Calculated properties

PBEsol ΔSCF on r2SCAN+rVV10 geometries run on pristine Mo(110), surface Mo atom (bonded to 10 Mo, and to Cl of the adsorbate; 0.1 Å above the adsorbate-free surface's top heavy atom; one of 3 alike) beside intact adsorbed SiHCl3, adsorbed at an areal density of 0.89/nm² (remark: its lab check passed, but had no case like this; at best metastable, as a reacted form is lower) finished: binding energy E_b of the molybdenum 3d5/2 level with respect to the Fermi energy after calibration to one experimental line = 227.73 eV, XPS chemical shift of Mo 3d5/2 from the substrate component = -0.17 eV